TM run on Ba₂IrO₄ (I4/mmm), (001)-oriented surface, 13.2 Å film finished: density of states within about 0.2 eV of the Fermi energy = 0.547 states/eV per atom
EV93 run on ScNi₂Sb (P6₃/mmc), (101̄0)-oriented surface, 3.6 Å film (remark: doubtful: the average over energy may be far from the value at the Fermi level itself, and can even change the other way) finished: density of states within about 0.2 eV of the Fermi energy = 0.639 states/eV per atom
HSE06 run on La₄Sc, slab model of the (110) surface, about 8 Å thick ({100} on the underlying cubic axes), with Lu for the outermost La finished: density of states within about 0.2 eV of the Fermi energy = 1.512 states/eV per atom
r2SCAN run on BaIr (P6₃/mmc), (101̄0)-oriented surface, 11.3 Å film finished: density of states within about 0.2 eV of the Fermi energy = 1.071 states/eV per atom
PBEsol run on TaOsSb, (110) film, about 13 Å thick (on the ordered crystal's own axes), with As for the outermost Sb finished: density of states within about 0.2 eV of the Fermi energy = 0.348 states/eV per atom
r2SCAN run on Sc₃As₂S (P3̄m1), (101̄0)-oriented surface, 16.3 Å film finished: density of states within about 0.2 eV of the Fermi energy = 0.529 states/eV per atom
r2SCAN run on Sc₃Ga₄Ge₂ (P6̄2m) finished: density of states within about 0.2 eV of the Fermi energy = 0.391 states/eV per atom
optPBE-vdW run on Ta₅Ru₆Pt (Immm), (001)-oriented surface, 19.0 Å film finished: density of states within about 0.2 eV of the Fermi energy = 0.633 states/eV per atom
PBEsol run on Rh₂Ni₃ (R3̄m) finished: density of states within about 0.2 eV of the Fermi energy = 1.634 states/eV per atom, spin polarization near EF = -31.12 %, highest spin moment of any atom = 0.774 μ_B
HSE06 run on Ti2Nb2In (C2/m), (110) surface, 12.7 Å film finished: density of states within about 0.2 eV of the Fermi energy = 0.918 states/eV per atom
rev-vdW-DF2 run on PtNiS₄ (P2/m), freestanding sheet, 2 layers finished: density of states within about 0.2 eV of the Fermi energy = 0.319 states/eV per atom
HSE12 run on Ca3Pd2Au (P4/mmm), (110) surface, 7.4 Å film finished: density of states within about 0.2 eV of the Fermi energy = 0.252 states/eV per atom
HSE06 run on Sc₈FeCu₂ (C2/m), (110)-oriented surface, 13.4 Å film finished: density of states within about 0.2 eV of the Fermi energy = 0.515 states/eV per atom
r2SCAN+D3(BJ)-ATM run on Rh₅Cu (C2/m) finished: density of states within about 0.2 eV of the Fermi energy = 1.503 states/eV per atom
LDA run on InAuCuBi (P3m1) finished: density of states within about 0.2 eV of the Fermi energy = 0.345 states/eV per atom, mean Fermi velocity ⟨vF⟩ = 10.20 10⁵ m/s
HSEsol run on ordered Zr₀.₂Ti₀.₈ (I4/m), (110)-oriented surface, 13.9 Å film finished: density of states within about 0.2 eV of the Fermi energy = 0.865 states/eV per atom
r2SCAN run on ZrAuAl₂, slab model of the (001) surface, about 13 Å thick (on the ordered crystal's own axes) finished: density of states within about 0.2 eV of the Fermi energy = 0.636 states/eV per atom
HSE06 run on Sc₄PtCu₂Ga (R3̄m), (101̄0)-oriented surface, 6.6 Å film finished: density of states within about 0.2 eV of the Fermi energy = 0.459 states/eV per atom
LDA run on SrMg2InGe (I4mm) finished: density of states within about 0.2 eV of the Fermi energy = 0.282 states/eV per atom
r2SCAN+D3(BJ)-ATM run on CaCuO₂ (Cmmm) finished: density of states within about 0.2 eV of the Fermi energy = 0.213 states/eV per atom
r2SCAN run on La3AuAg3 (Imm2), (010) surface, 9.4 Å film finished: density of states within about 0.2 eV of the Fermi energy = 1.003 states/eV per atom
HSE06 run on Zr₂RuPd (P4/mmm), (110)-oriented surface, 4.6 Å film finished: density of states within about 0.2 eV of the Fermi energy = 0.563 states/eV per atom
mBEEF run on Ni₄Si (I4/m), (110)-oriented surface, 11.5 Å film (remark: doubtful: the average over energy may be far from the value at the Fermi level itself, and can even change the other way) finished: density of states within about 0.2 eV of the Fermi energy = 1.306 states/eV per atom
HSE06 run on In2AlN2P (Imm2) finished: density of states within about 0.2 eV of the Fermi energy = 0.092 states/eV per atom
LDA run on BaCa2Au2 (Cmc21), (010) surface, 14.6 Å film (remark: doubtful) finished: density of states within about 0.2 eV of the Fermi energy = 0.727 states/eV per atom
r2SCAN run on TaRu₃Si₂ (P4/mmm), (101)-oriented surface, 11.1 Å film finished: density of states within about 0.2 eV of the Fermi energy = 0.459 states/eV per atom
r2SCAN+rVV10 run on AgMnSe₂ (P3̄m1), (112̄0)-oriented surface, 5.6 Å film finished: density of states within about 0.2 eV of the Fermi energy = 0.411 states/eV per atom, spin polarization near EF = 99.93 %, highest spin moment of any atom = 4.190 μ_B
optPBE-vdW run on Hf4SnC2Se (P-6m2), (11-20) surface, 8.4 Å film finished: density of states within about 0.2 eV of the Fermi energy = 0.463 states/eV per atom
HSE06 run on Pd2InGa (P4/mmm), (110) surface, 10.9 Å film finished: density of states within about 0.2 eV of the Fermi energy = 0.269 states/eV per atom
r2SCAN run on Ta₃MoN₄ (P2/m) finished: density of states within about 0.2 eV of the Fermi energy = 0.353 states/eV per atom, Voigt–Reuss–Hill shear modulus = 206.2 GPa, isotropic Young's modulus in the Voigt–Reuss–Hill (VRH) scheme = 517.6 GPa, Poisson's ratio from the Hill-averaged bulk and shear moduli = 0.255, speed of sound (longitudinal, polycrystalline) = 6.773 km/s, shear sound speed (polycrystalline) = 3.884 km/s
PBEsol run on Hf₂MoPtSi₂ (Pmn2₁), (110)-oriented surface, 9.7 Å film finished: density of states within about 0.2 eV of the Fermi energy = 0.751 states/eV per atom
r2SCAN run on TiTa₂Ge₃Si₃ (C2), (001)-oriented surface, 6.7 Å film finished: density of states within about 0.2 eV of the Fermi energy = 0.842 states/eV per atom